Calculated properties

α-In2Se3-structured In2Te3 bilayer, face to face through the fourfold sides, AcBbA BcCaB → AcBbA CaAbC sliding, site letters run upward through the stack, cations lowercase and anions uppercase / r²SCAN+rVV10 (remark: not checked against measurements) / magnitude of the dipole-induced potential step across an isolated α-In2Se3-type In2Te3 layer on this lattice 1.005 V / 2D elastic stiffness constant C11 of the monolayer 62.7 N/m / 2D elastic stiffness constant C12 of the monolayer 24.2 N/m